Computed values

[r2SCAN+rVV10] ZnO (P4/nmm): magnetic moment = 0.00 μ_B/atom [experiment: ZnO (P63mc): saturation moment per atom = 0.0045 μB (298 K, defect-induced, 480 nm sputtered oxygen-tuned film; thicker films diamagnetic, SQUID magnetometry)]
[r2SCAN meta-GGA] ScHf2Pt3SnGeBi (Imm2): magnetic moment = 0.00 μ_B/atom